First-principles data

Pb2Cd2S3Te (Cm), +1.6% [010] uniaxial strain by PBE0 (remark: doubtful: the step to a band edge, which was taken from another method's bands, may not hold here) => calculated energy band gap 2.04 eV
NbPtAl2 (P4/mmm) by HISS => calculated energy band gap 0.00 eV
monoclinic SrC2 by sX-LDA => calculated energy band gap 2.98 eV
Ag3BiS4 (I-42m) by r²SCAN => calculated energy band gap 0.00 eV